Simulation summary

Crystal; Space group; Case; Theory; Remark; Defect formation energy [eV]
cubic Br3 Sb1 Sr3; Pm-3m, No. 221; Sb_Br⁰ center, 28-atom cell, from the pure elements; AM05; doubtful: it includes the strain energy of another functional's geometry; 4.19